Calculations on an I-for-S substitution (site 3 of 7) in triclinic TaW3S7Te in P1, no. 1 (1/14 substitution) with rVV10 yield an energy of substitution of 0.8 eV.
Calculations on Mg2CdHgTe3Se in P1 with HSE06 yield a calculated VBM–CBM gap of 1.8 eV.
Calculations on a (10-10) slab of hexagonal RhAl2 in P-62m, no. 189 (18.4 Å thin film) with PBEsol yield a surface formation energy of 1.9 J m-2.
Experimentally, Sb2Te3 (R-3m) has a band gap of 0.3 eV (tetradymite, 298 K). Calculations on rhombohedral Sb2Te3 in R-3m with r2SCAN+rVV10 yield a calculated largest gap near E_F of 0.300 eV and a calculated E_LUMO − E_HOMO of 0.300 eV.
With PBEsol, we obtain for a neutral missing Zr atom (13-fold site) in trigonal Zr6CoAs2 in P31m, no. 157 (calculated in a cell of 27 atoms) a DOS within ~0.4 eV of E_F of 0.898 states/eV per atom.
With HSE06, we obtain for rhombohedral YMn3AlGa3O12 in R-3, no. 148 (remark: not the ground state) a bulk elastic modulus of 224 GPa.
With LDA, we obtain for a Si-for-Al substitution (14-fold site) in monoclinic LaCr4Al8 in C2/m, no. 12 (1/16 substitution) (remark: doubtful: it includes the strain energy of another functional's geometry) an energy of substitution of -0.3 eV.
With WC, we obtain for a (100) slab of monoclinic ScBiSe3 in P21/m, no. 11 (13.0 Å thin film) (remark: doubtful: it includes the strain energy of another functional's geometry) a surface formation energy of 0.6 J m-2.
With mBEEF, we obtain for Pd2Ag7 in P-62m a DOS within ~0.4 eV of E_F of 0.288 states/eV per atom.
With r2SCAN+D3(BJ)-ATM+SOC, we obtain for a (10-10) slab of trigonal PtCu2 in P-3m1, no. 164 (4.6 Å thin film) a work function φ of 5.1 eV.
Calculations on a (110) slab of tetragonal Sc4TiIn5 in P4/mmm, no. 123 (8.8 Å thin film) with PET-OMat-S (machine-learned potential) yield a surface formation energy of 0.9 J m-2.
Calculations on cubic NbMnRuIr in F-43m, no. 216 with PBEsol yield a Debye temperature derived from elastic moduli of 376.3 K.